Calculated properties

The (10-10) face of trigonal potassium fluorogermanate (14.6 Å slab) was studied in PBEsol, where its valence band maximum below the vacuum level equals 7.4 eV.
A sheet of platinum(IV) sulfide (No. 164) (3 layers thick) was studied in HSE06, where its valence band maximum below the vacuum level equals 5.8 eV.
Within LAK, the (100) face of lithium metagermanate (No. 36) (4.8 Å slab) is found to have a valence band maximum below the vacuum level of 6.4 eV.
A (10-10) film of CdSe (about 15 Å thick) was studied in PBE, where its valence band maximum below the vacuum level equals 5.6 eV.